Simulation summary

## hydroxylated monoclinic HfO2(-111), with 2.3 terminal OH and 2.3 bridging OH per nm², reaction O-H* + O-HfBr3* → (O)2HfBr2* + HBr (later ligand exchange; following O-H* + HfBr4 → O-HfBr3* + HBr; the grafted Hf is bonded to two O and one OH of the surface), 1.31 nm² cell
rev-vdW-DF2//r2SCAN+rVV10 results
remark: not checked against measurements
reaction energy (to the separated products, at the best site found): 1.63 eV